amorphous multicomponent oxide with In, Ga and Zn cations in a mole ratio of 10:1:1, H atom (of a hydroxyl; nearest O at 0.970 and 2.33 Å; its O has Ga at 2.00 Å (which has 6 O), In at 2.17 Å (4 O)) at interstitial H (charge -1; as a hydroxyl; nearest metals In at 2.6 Å, Ga at 2.6 Å, Ga at 2.8 Å, In at 2.8 Å and In at 3.1 Å) / LAK on r2SCAN geometries (remark: such values missed their lab check, which had only other elements; a learned potential made the glass; it may ionize in a larger cell; metals trap two of the electrons, and in HSE06 such forms are almost never as stable as charge +1; includes a lasting rearrangement of the glass) / quadrupole coupling C_Q of ²H 0.288 MHz / field-gradient asymmetry η 0.06
amorphous InGaZnO4 of low density (5.53 g/cm³), H atom (neighbours Ga at 1.69 Å (which has 3 O), In at 1.92 Å (4 O); nearest O at 2.68 and 2.74 Å) at an O vacancy holding one H (charge -1; as H on metal; the missing O was bonded to 3 In and 1 Ga; nearest metals Zn at 1.4 Å, In at 1.8 Å, In at 2.3 Å, Ga at 3.0 Å and Ga at 3.5 Å) / DFT (r2SCAN) (remark: such values missed their lab check, which had only other elements; a learned potential made the glass; metals trap two of the electrons, and in HSE06 such forms are almost never as stable as charge +1; includes a lasting rearrangement of the glass) / quadrupole coupling C_Q of ²H 0.062 MHz / field-gradient asymmetry η 0.35
amorphous multicomponent oxide with In, Ga and Zn cations in a mole ratio of 2:1:3, H atom (neighbours Zn at 1.74 Å (which has 3 O), In at 1.79 Å (4 O); nearest O at 2.54 and 2.85 Å) at an O vacancy holding one H (charge +1; as H on metal; the missing O was bonded to 2 In and 2 Zn; nearest metals In at 1.9 Å, Zn at 1.9 Å, In at 2.4 Å, Zn at 2.4 Å and Zn at 3.7 Å) / HSE06 on r2SCAN geometries (remark: such values missed their lab check, which had only other elements; a learned potential made the glass) / quadrupole coupling C_Q of ²H 0.063 MHz / field-gradient asymmetry η 0.34
amorphous multicomponent oxide with In, Ga and Zn cations in a mole ratio of 2:1:1, H atom (neighbours In at 1.78 Å (which has 4 O), In at 2.28 Å (5 O); nearest O at 2.47 and 2.51 Å) at interstitial H (charge -1; as H on metal; nearest metals In at 1.8 Å, In at 2.3 Å, Zn at 2.4 Å, Zn at 3.0 Å and Zn at 3.1 Å) / LAK on r2SCAN geometries (remark: such values missed their lab check, which had only other elements; a learned potential made the glass; usually not the lowest form at this charge) / quadrupole coupling C_Q of ²H 0.067 MHz / field-gradient asymmetry η 0.06
amorphous In-Ga-Zn oxide (In:Ga:Zn = 2:2:1), H atom (of a hydroxyl; nearest O at 0.991 and 1.64 Å; its O has Zn at 1.92 Å (which has 4 O), In at 2.06 Å (5 O)) at interstitial H (charge -1; as a hydroxyl; nearest metals Zn at 2.4 Å, Ga at 2.5 Å, In at 2.5 Å, In at 3.0 Å and Ga at 3.2 Å) / LAK on r2SCAN geometries (remark: such values missed their lab check, which had only other elements; a learned potential made the glass; it may ionize in a larger cell; metals trap two of the electrons, and in HSE06 such forms are almost never as stable as charge +1) / quadrupole coupling C_Q of ²H 0.207 MHz / field-gradient asymmetry η 0.09
amorphous multicomponent oxide with In, Ga and Zn cations in a mole ratio of 1:3:2, H atom (neighbours Ga at 1.60 Å (which has 3 O), Zn at 2.04 Å (5 O), Zn at 2.11 Å (4 O); nearest O at 2.48 and 2.58 Å; H at 2.25 Å) at an O vacancy holding two H (charge 0; as two H on metals; the missing O was bonded to 1 Ga and 3 Zn; nearest metals Ga at 1.8 Å, Zn at 2.0 Å, Zn at 2.2 Å, Zn at 2.2 Å and Ga at 3.0 Å) / DFT (r2SCAN) (remark: such values missed their lab check, which had only other elements; a learned potential made the glass) / quadrupole coupling C_Q of ²H 0.061 MHz / field-gradient asymmetry η 0.46
amorphous multicomponent oxide with In, Ga and Zn cations in a mole ratio of 1:1:4, H atom (of a hydroxyl; nearest O at 0.979 and 2.30 Å; its O has Zn at 2.00 Å (which has 4 O), In at 2.28 Å (5 O), In at 2.42 Å (3 O)) at interstitial H (charge -1; as a hydroxyl; nearest metals Zn at 2.5 Å, Zn at 2.6 Å, In at 2.7 Å, In at 2.8 Å and Zn at 2.9 Å) / LAK on r2SCAN geometries (remark: such values missed their lab check, which had only other elements; a learned potential made the glass; it may ionize in a larger cell; metals trap two of the electrons, and in HSE06 such forms are almost never as stable as charge +1) / quadrupole coupling C_Q of ²H 0.262 MHz / field-gradient asymmetry η 0.00
amorphous In-Ga-Zn oxide (In:Ga:Zn = 4:1:1), H atom (neighbours In at 1.86 Å (which has 5 O), In at 1.89 Å (5 O); nearest O at 2.33 and 2.45 Å) at an O vacancy holding one H (charge -1; as H on metal; the missing O was bonded to 3 In and 1 Ga; nearest metals In at 1.6 Å, In at 1.7 Å, In at 2.5 Å, In at 3.3 Å and In at 3.4 Å) / DFT (r2SCAN) (remark: such values missed their lab check, which had only other elements; a learned potential made the glass; it may ionize in a larger cell; metals trap two of the electrons, and in HSE06 such forms are almost never as stable as charge +1) / quadrupole coupling C_Q of ²H 0.051 MHz / field-gradient asymmetry η 0.57